Calculations on WCo₄Al (P-3m1) with PBEsol yield a magnetic moment of 0.15 μB/atom.

With r2SCAN, we obtain for a (010)-oriented YbBr₂ surface (Pbca) (film thickness 13.5 Å) a surface energy per unit area of 0.45 J/m2.

Calculations on the neutral point defect Pd_Hf in HfPdNiAl (P-3m1) (periodic cell with 32 atoms) with HISS yield a density of states within about 0.4 eV of the Fermi energy of 0.396 states/eV per atom.

With HISS, we obtain for the neutral point defect Sb_As (site 3 of 3) in Ga₇P₃As₃Sb (Cm) (periodic cell with 42 atoms) a calculated max. energy gap near EF of 0.901 eV and a calculated energy gap between occupied and unoccupied states of 0.901 eV.